crystal & symmetry & system & functional & remark & result \\
\hline
tetragonal CuScHf & P4/mmm & - & PET-OMat-S (machine-learned potential) & - & c44 49.84 GPa; Poisson's ratio (Hill) 0.329; polycrystalline longitudinal sound velocity 4.001 km s⁻¹; speed of sound (shear waves, polycrystal) 2.022 km s⁻¹; Debye temperature from elastic constants 253.1 K \\
Pb3CdSe4 & C2/m & - & DFT-PBEsol & doubtful & conduction-band effective mass 0.18 m0 \\
orthorhombic HfSr₂O₄ & Pbam & (001)-plane biaxial strain: +1.5% & N12-SX & - & theoretical Eg^dir 5.211 eV \\
monoclinic Ac₂NSeI & C2/m & - & r2SCAN+D3(BJ) & - & directionally averaged hole effective mass (harmonic mean) 1.665 m0 \\
rhombohedral MgCaAsCl & R3̄m & - & vdW-DF3-opt1 & - & theoretical Eg^dir 2.534 eV \\
hexagonal AgZrCd & P6₃/mmc & - & DFT-r2SCAN & - & ρλ along the c-axis 7.035 10⁻¹⁶ Ω m² \\
tetragonal Sn₂In₄SeS & I4̄ & - & DFT-HSE06 & - & ΔH_mix relative to In₂SnSe (I4̄2d) and In₂SnS (I4̄2d) 1.267 meV atom⁻¹ \\
triclinic TaN₂F₄ & P1̄ & - & DFT-PBEsol & doubtful: the cell's symmetry or starting geometry may have kept it from a lower structure & near-Fermi-level density of states (DOS, window half-width ≈ 0.2 eV) 0.680 states/eV per atom \\